Calculated properties

| Formula | Space group | Theory | Remark | Formation enthalpy [eV atom⁻¹] |
|---|---|---|---|---|
| ordered ZrS0.5SeTe0.5 | P3m1, trigonal | r2SCAN meta-GGA | doubtful: it includes the strain energy of another functional's geometry | -1.34 |
| ordered W0.5Mo0.5SeTe | P-6m2, hexagonal | rSCAN | doubtful: it includes the strain energy of another functional's geometry | -0.40 |